## tetragonal Au3Ni(110) surface (P4/mmm), 6.1 Å slab
PBEsol results
surface energy per unit area: 1.47 J/m²

## ilmenite-type O3TiZn (R-3), iridium-for-titanium substitution, doped with 12.5% iridium
optB88-vdW results
cell spin magnetic moment: 0.999 Bohr magnetons
largest atomic spin magnetic moment: 0.574 Bohr magnetons

## tetragonal Ag5Al3 (I4mm), lithium-for-silver substitution (site 2 of 4), doped with 10% lithium
HSE06 results
average DOS within approximately ±0.4 eV of the Fermi level: 0.198 states/eV per atom

## orthorhombic Co4Cu6NiPdRu2 (Amm2)
r2SCAN results
average nearest-neighbor distance around Pd (CN = 12): 2.575 Å

## HfZrNb2Sn2 (I4mm)
HISS results
average DOS within approximately ±0.4 eV of the Fermi level: 0.398 states/eV per atom

## rhombohedral FeNi6(10-11) surface (R-3), 12.3 Å slab
r2SCAN+rVV10 results
work function φ: 4.45 eV

## cubic FePdRhZn(110) surface (F-43m), 6.3 Å slab
r2SCAN results
work function φ: 4.65 eV

## monoclinic MoSSe3W (P2/m), atomically thin sheet, 2-layer-thick film
HSE06+D3 results
calculated bandgap energy: 1.89 eV

## Ta2Ti3C5 (Immm)
HSE06 results
remark: doubtful: it includes the strain energy of another functional's geometry
heat of formation: -0.98 eV per atom

## monoclinic BaCl5Gd (C2/c), neutral interstitial gadolinium, 28-atom supercell
HISS results
calculated widest band gap in the vicinity of the Fermi level: 3.731 eV
calculated HOMO-LUMO gap: 0.209 eV
cell spin magnetic moment: 38 Bohr magnetons
largest atomic spin magnetic moment: 7.398 Bohr magnetons

## orthorhombic GePt3Si2Ti3 (Imm2), neutral vacant germanium site, 36-atom supercell
r2SCAN+rVV10 results
remark: doubtful: the moment doesn't fit the electron count, so bands are partly filled on this k-mesh
calculated widest band gap in the vicinity of the Fermi level: 0.282 eV
calculated HOMO-LUMO gap: 0.000 eV

## trigonal BaBiHMg (P3m1)
PBEsol results
elastic constant C13: 19.06 GPa
elastic constant C33: 33.43 GPa
elastic constant C44: 28.44 GPa
VRH Poisson's ratio: 0.212
polycrystalline longitudinal elastic wave velocity vl: 3.263 km s⁻¹
polycrystalline shear wave velocity: 1.971 km s⁻¹

## tetragonal FeNb14W (P4/mmm), neutral vacant niobium site (site 5 of 5), relative to the pure elements, supercell of 32 atoms
PET-OMat-S (machine-learned potential) results
energy of formation: 2.98 eV

## orthorhombic MgSSe2Zn2(010) surface (Imm2), 10.0 Å slab
N12 results
electron affinity χ: 3.48 eV

## trigonal N3Ta2W (P3), titanium-for-tungsten substitution, sublattice concentration 1/6
r2SCAN+SOC results
substitution energy E_sub: -4.72 eV

## ScHfRhCo (F-43m), (110) surface, 4.5 Å film
r2SCAN results
net spin moment: 0.10 Bohr magnetons per atom

## trigonal Al3Cu2 (P-3m1), iridium-for-copper substitution, sublattice concentration 1/12
BLYP results
average DOS within approximately ±0.4 eV of the Fermi level: 0.265 states/eV per atom

## orthorhombic AlCaCu(100) surface (Pnma), 10.5 Å slab
WC results
average DOS within approximately ±0.2 eV of the Fermi level: 0.476 states/eV per atom

## tetragonal Pb3S3Se2Sn2(110) surface (I4mm), 5.9 Å slab
PBEsol results
surface energy per unit area: 0.16 J/m²

## orthorhombic In3Sc2Zn3 (Pmmm), niobium-for-scandium substitution, doped with 25% niobium
HSE06 results
average DOS within approximately ±0.4 eV of the Fermi level: 0.290 states/eV per atom

## monoclinic CoO5SrTe (C2/c)
HSE06 results
calculated bandgap energy: 2.73 eV

## FePd2Cu (I4/mmm), (100) surface, 3.9 Å film
PBEsol results
average nearest-neighbour interatomic distance: 2.530 Å
film thickness (nucleus to nucleus): 1.986 Å
minimum interatomic distance: 2.519 Å

## tetragonal AsBaCu(110) surface (I4_1md), 7.8 Å slab
HISS results
calculated lowest direct bandgap: 1.277 eV

## MgScGa (Pnma)
r2SCAN results
a: 6.825 Å
lattice parameter b: 4.260 Å
unit-cell parameter c: 8.257 Å
density ρ: 3.845 g/cc
average nearest-neighbour interatomic distance: 2.755 Å
minimum interatomic distance: 2.702 Å